Simulation summary

Compound, Space group, Functional, Result
Mg2Hf4TiNbN8, I4/mmm, r2SCAN, net magnetic moment μ 0.0 Bohr magnetons per atom
orthorhombic B₂C₃₅OSi₃₄, Pmm2, HSE06, theoretical band gap 2.0 eV
monoclinic zinc metagermanate (ZnGeO₃), C2/c, HSE06, atomic volume 12 Å³ per atom
ScFe2, Fd-3m, PBEsol, bulk modulus B_0 155 GPa